{"formula": "AsIn", "sg": "P4_2/mnm, tetragonal", "xc": "r2SCAN+rVV10", "computed minimum direct band gap [eV]": 0.26, "experiment": "AsIn (cubic, F-43m): band gap = 0.36 eV (300 K)"}
{"formula": "NaTl2VCl6", "sg": "C2/m", "xc": "r2SCAN+U+rVV10", "DOS effective mass md* of the conduction band [m₀]": 9.5, "CB effective density of states at 300 K [per cm³]": 7.4e+20, "energy separation to the next conduction band of the same spin [eV]": 1.19, "hole effective mass mh* [m₀]": 5.4, "mdh* [m₀]": 9.1, "valence band effective density of states Nv at 300 K [per cm³]": 6.9e+20}
{"formula": "P6Pd12Sr", "sg": "R-3m, rhombohedral", "xc": "r2SCAN meta-GGA", "average Bader volume of Sr [Å³]": 21.1, "average Bader volume of Pd [Å³]": 16.7, "average Bader volume of P [Å³]": 14.6}
{"formula": "AgGdO12P4", "sg": "P2_1/c, monoclinic", "xc": "r2SCAN meta-GGA", "average Ag Bader charge [e]": 0.76, "average Gd Bader charge [e]": 2.37, "average P Bader charge [e]": 3.88, "average O Bader charge [e]": -1.55}
{"formula": "HPaSeTe", "sg": "R3m, rhombohedral", "xc": "r2SCAN+rVV10", "electric field gradient Vzz at Pa [×10²¹ V/m²]": 15.8, "EFG asymmetry parameter η at the Pa site": 0.00, "electric field gradient Vzz at H [×10²¹ V/m²]": -0.52, "EFG asymmetry parameter η at the H site": 0.00, "H quadrupolar coupling magnitude [MHz]": 0.036, "frequency of the uppermost H NQR line [MHz]": 0.027}
{"formula": "Ag3CoY4", "sg": "P4/mmm, tetragonal", "xc": "r2SCAN meta-GGA", "magnetization M [μ_B/atom]": 0.12}
{"formula": "P2Rh2Sr", "sg": "P3_221, trigonal", "xc": "r2SCAN shifted to the HSE06 gap", "static refractive index n(0)": 5.96, "high-frequency dielectric constant ε∞": 35.5, "589 nm refractive index": 3.52, "optical birefringence (λ → ∞)": 0.441, "refractive-index anisotropy at 589 nm": 1.150, "threshold energy for direct absorption of 1 per micrometer [eV]": 0.60}
{"formula": "AuCaLaSe3", "sg": "Cmcm, orthorhombic", "xc": "r2SCAN+rVV10", "average Bader volume of Ca [Å³]": 14.7, "average Bader volume of La [Å³]": 21.0, "average Bader volume of Au [Å³]": 24.0, "average Bader volume of Se [Å³]": 31.4}
{"formula": "RhSn2Sr", "sg": "Cmcm, orthorhombic", "xc": "r2SCAN meta-GGA", "C44 [GPa]": 31.1, "C55 [GPa]": 19.8, "C66 [GPa]": 18.4}
{"formula": "AmFr2I6In", "sg": "Fm-3m, cubic", "xc": "r2SCAN+rVV10", "size of the spin moment per americium atom with spin-orbit interaction included [μB]": 6.12}
{"formula": "Ga2InZn", "sg": "P2_1/m, monoclinic", "xc": "r2SCAN meta-GGA", "In quadrupolar coupling magnitude [MHz]": 131, "frequency of the uppermost In NQR line [MHz]": 20.7, "electric field gradient Vzz at Ga [×10²¹ V/m²]": 2.01, "EFG asymmetry parameter η at the Ga site": 0.14, "Ga quadrupolar coupling magnitude [MHz]": 8.32, "frequency of the uppermost Ga NQR line [MHz]": 4.17}
{"formula": "NiSc3", "sg": "Immm, orthorhombic", "xc": "r2SCAN meta-GGA", "L*": 74, "colour parameter a*": 0.00, "CIELAB b* (+ yellow, − blue)": 2, "CIELAB chroma C*": 2}
{"formula": "Y6CrBi2", "sg": "P-62m", "xc": "r2SCAN+rVV10", "spontaneous magnetization [T]": 0.034, "spin polarisation P(EF) [%]": 62}
{"formula": "HfZr2Ni2Pd2As4", "sg": "Pm", "xc": "r2SCAN meta-GGA", "DOS at EF [per eV per atom]": 0.13}
{"formula": "BrGdTe", "sg": "Pmmn, orthorhombic", "xc": "r2SCAN+rVV10 shifted to the HSE06 gap", "n (E ∥ a, λ = 589 nm)": 2.66, "refractive index along the b axis at 589 nm": 3.00, "refractive index nc at 589 nm": 2.45}
{"formula": "Ga3IrNb2", "sg": "P6_3/mmc, hexagonal", "xc": "r2SCAN meta-GGA", "small-sphere absorption in water over the 400–700 nm range [μm²/μm³]": 12, "small-sphere absorption in water over the 700–1350 nm range [μm²/μm³]": 5.0}
{"formula": "CoO6SrTe", "sg": "C2, monoclinic", "xc": "r2SCAN+U", "dE_g/dP [meV/GPa]": -9.3, "computed volume deformation potential of the band gap aV [eV]": 0.95, "computed derivative of the smallest direct gap with respect to ln V [eV]": 0.95, "logarithmic volume derivative of the magnetic moment": 0.76, "B [GPa]": 102}
{"formula": "LiTlRu2O8", "sg": "R-3", "xc": "r2SCAN meta-GGA", "density of states at the Fermi energy including spin-orbit interaction [per eV per atom]": 0.41}
{"formula": "BaCuGeSi2Sr", "sg": "Fmmm, orthorhombic", "xc": "r2SCAN meta-GGA", "Drude plasma frequency [eV]": 1.29, "r.m.s. Fermi speed [×10⁵ m/s]": 3.05, "resistivity–mean free path product (ρλ) [×10⁻¹⁶ Ω m²]": 97.2, "smallest principal plasma frequency [eV]": 0.86, "maximum plasma energy ħω_p [eV]": 1.79, "electrical resistivity times electron mean free path (ρ·λ) for transport along the best axis [×10⁻¹⁶ Ω m²]": 52.9}
{"formula": "F6K2Sb", "sg": "P4_2/mnm, tetragonal", "xc": "r2SCAN meta-GGA", "size of the spin moment per antimony atom with spin-orbit interaction included [μB]": 0.17}
{"formula": "Sc3NiZn8", "sg": "R3m", "xc": "r2SCAN meta-GGA", "Sc 3d PDOS at EF (states/eV/Sc atom)": 1.13, "Ni 3d PDOS at EF (states/eV/Ni atom)": 0.45, "Zn 3d PDOS at EF (states/eV/Zn atom)": 0.013}
{"formula": "CoPSe", "sg": "P2_1/c, monoclinic", "xc": "r2SCAN meta-GGA", "computed energy band gap [eV]": 0.30}
{"formula": "CdF6K2Sr", "sg": "P2_1/c, monoclinic", "xc": "r2SCAN + SOC", "r2SCAN band gap with spin-orbit coupling [eV]": 5.66}
{"formula": "BO3Rb3", "sg": "P2_1/c, monoclinic", "xc": "r2SCAN meta-GGA", "average Rb Bader charge [e]": 0.83, "average B Bader charge [e]": 2.36, "average O Bader charge [e]": -1.62}
{"formula": "Ca3O6Te", "sg": "R-3, rhombohedral", "xc": "r2SCAN shifted to the HSE06 gap", "real part of the refractive index at 589 nm with the electric field perpendicular to c": 1.79, "refractive index nc at 589 nm": 1.78}
{"formula": "HfGe2O6", "sg": "C2/c", "xc": "r2SCAN shifted to the HSE06 gap", "refractive index nc at 589 nm": 1.74, "refractive index along the b axis at 589 nm": 1.76, "n(589 nm) for E ⊥ bc": 1.80}
{"formula": "BaGa2Rh2", "sg": "Fddd, orthorhombic", "xc": "r2SCAN meta-GGA", "average Ba Bader charge [e]": 1.32, "average Rh Bader charge [e]": -0.86, "average Ga Bader charge [e]": 0.20}
{"formula": "Mo6Fe7", "sg": "R-3m", "xc": "r2SCAN meta-GGA", "Mo 4d PDOS at EF (states/eV/Mo atom)": 0.95, "Fe 3d PDOS at EF (states/eV/Fe atom)": 0.81}
{"formula": "O8Rb3V2Yb", "sg": "P-3m1, trigonal", "xc": "r2SCAN meta-GGA", "opposite-spin valence band edge below the VBM [eV]": 0.36, "energy of the other spin channel's band edge above the conduction band minimum [eV]": 2.50}
{"formula": "Ca2NZn", "sg": "Cmcm, orthorhombic", "xc": "r2SCAN meta-GGA", "absorptive part of the interband relative permittivity at 3 eV": 6.5, "absorptive part of the interband relative permittivity at 5 eV": 3.1}
{"formula": "AlCl4HgNa", "sg": "P2_1/m, monoclinic", "xc": "HSE06 hybrid DFT", "computed minimum direct band gap [eV]": 4.08, "computed Eg (with SOC) [eV]": 4.04, "computed Eg^dir (with SOC) [eV]": 4.05}
{"formula": "AmRbS4", "sg": "P4/nbm, tetragonal", "xc": "r2SCAN+rVV10", "average Rb Bader charge [e]": 0.82, "average Am Bader charge [e]": 1.70, "average S Bader charge [e]": -0.63}